## C15 TaV2 (Fd-3m), Co substituting for V, 1 in 16
HSE06 results
electronic density of states near the Fermi level (within about 0.4 eV): 0.590 states/eV per atom

## PdCu3N (Pm-3m), Pb substituting for Pd, 1 in 8
HSE06 results
electronic density of states near the Fermi level (within about 0.4 eV): 0.127 states/eV per atom

## B2 PdMn, substitutional Sn on the Pd site (Sn_Pd), 1/16 substitution
GGA-PBEsol results
remark: not the ground state
electronic density of states near the Fermi level (within about 0.4 eV): 0.600 states/eV per atom
near-E_F spin polarization: -43.20 %
cell spin magnetic moment: 68.88 Bohr magnetons
largest on-site spin moment: 3.968 Bohr magnetons

## Ga2Ni3La2 (P21/m, no. 11), neutral vacant La site (Va_La) (12-fold site), 28-site supercell
HISS results
electronic density of states near the Fermi level (within about 0.4 eV): 0.430 states/eV per atom